DFT results

MACE-MPA-0 (machine-learned potential) run on W2CoPtP2 [Pmn21], (100) surface, 5.9 Å film finished: surface energy σ = 1.63 J/m2
DFT (PBE) run on rhombohedral Ge₅N₈Si [R-3m, no. 166] finished: conduction-band effective mass = 0.32 m0
PW91 run on AlBN2 [R3m], (11-20) surface, 7.1 Å film (remark: doubtful: it includes the strain energy of another functional's geometry) finished: surface energy σ = 1.50 J/m2
PET-OMat-S (machine-learned potential) run on rhombohedral GaAlP₂ (gallium aluminum phosphide) [R3m, no. 160], neutral Ga on the P site (next to 1 Al and 3 Ga), 28-atom supercell, referenced to the pure elements finished: E_f = 2.76 eV
DFT-LDA run on CdSn3O4 [Amm2] finished: softest optical mode frequency at q = 0 (negative if unstable) = 71.59 cm-1
DFT (PBE) run on trigonal HfZrVN₃ (hafnium zirconium vanadium nitride) [P3m1, no. 156], (11-20) face, 9.5 Å thick film (remark: doubtful) finished: electron work function = 3.22 eV
DFT-LDA run on tetragonal CoNiSnSi (cobalt nickel tin silicide) [P4mm, no. 99], (110) face, 9.1 Å thick film finished: electron work function = 4.79 eV
DFT-LDA run on cubic ZnCd₃Se₄ (zinc cadmium selenide) [P-43m, no. 215] finished: highest Γ-point phonon frequency of the simulation cell = 205.1 cm-1